DFT results

optB88-vdW gives Cu2IrHg (P4/mmm) (remark: doubtful: it includes the strain energy of another functional's geometry) an E_f of 0.10 eV per atom.
DFT (PBEsol) predicts that Sr4GeTe5 (I4/mmm) has an E_f of -1.35 eV per atom.
HSE06 hybrid DFT gives ScV2N (Cmmm) an E_f of -0.82 eV per atom.
RPA@r²SCAN gives KNa2CuO2 (I4/mmm) an E_f of -1.28 eV per atom.
DFT (PBEsol) predicts that ordered Hg0.4Cd0.6S (R3m) has an E_f of -0.46 eV per atom.
optB88-vdW predicts that HfZrN2 (P-3m1) has an E_f of -2.05 eV per atom.
DFT (PBEsol) gives BaCuSb (P-6m2) an E_f of -0.70 eV per atom.
HSE06 hybrid DFT predicts that Mo4Ni3 (P6/mmm) (remark: doubtful: it includes the strain energy of another functional's geometry) has an E_f of 0.20 eV per atom.
SCAN+rVV10 predicts that TiWPtCu (Pmmm) has an E_f of -0.34 eV per atom.
DFT-LDA predicts that Sn3Pt2S8Se2 (P3m1) (remark: doubtful: it relaxed to a cell whose proportions differ from the given one's by over 8%) has an E_f of -0.52 eV per atom.
DFT-LDA gives Zr3Pd4Sb4 (I-42m) (remark: doubtful: it includes the strain energy of another functional's geometry) an E_f of -0.76 eV per atom.
r2SCAN meta-GGA gives Hf2IrAg (P4/mmm) an E_f of -0.45 eV per atom.
DFT-LDA gives Zr3SSeTe4 (P3m1) (remark: doubtful: it includes the strain energy of another functional's geometry) an E_f of -1.05 eV per atom.
rev-vdW-DF2 gives PtSe2I6 (P-1) an E_f of -0.32 eV per atom.
RPA@r²SCAN predicts that CsNaHgSe2 (I-4m2) has an E_f of -0.98 eV per atom.
r2SCAN meta-GGA gives Ta3AsP2 (P-6m2) an E_f of -0.89 eV per atom.
DFT-LDA predicts that Ga2Al2N3P (Cm) has an E_f of -0.83 eV per atom.
HSE06 hybrid DFT predicts that LaAg2Au2 (Immm) has an E_f of -0.43 eV per atom.
HSE06 hybrid DFT predicts that Al7P2As2Sb3 (R3m) has an E_f of -0.45 eV per atom.
r²SCAN+SOC predicts that Ba3Zn2Sb4 (C2/m) has an E_f of -0.93 eV per atom.
HSE06 hybrid DFT predicts that CdAgPt2In2 (P-4m2) has an E_f of -0.37 eV per atom.
SCAN+rVV10 gives Y2SiTe (I41/amd) (remark: doubtful: it includes the strain energy of another functional's geometry) an E_f of -1.22 eV per atom.
PET-OMAD-S (machine-learned potential) gives Ca2GeSe3 (P-3m1) an E_f of -1.40 eV per atom.
HSE06 hybrid DFT predicts that BaLaHf2O5 (P4/mmm) (remark: doubtful: it includes the strain energy of another functional's geometry) has an E_f of -3.11 eV per atom.